Simulation summary

r2SCAN+rVV10 gives strontium-doped HfO₂, monoclinic P21/c polymorph, 3.12% cation-site substitution, 1.56% of O sites vacant as compensation (clamped to the polar phase's (001) plane at 0% biaxial strain, in its own lowest orientation, one quasi-random Hf31SrO63 cell) an effective CN of Sr of 5.6, a mean Sr bond length of 2.391 Å, an effective CN of Hf of 6.6, a mean Hf bond length of 2.122 Å, an effective CN of O of 3.4 and a mean O bond length of 2.124 Å.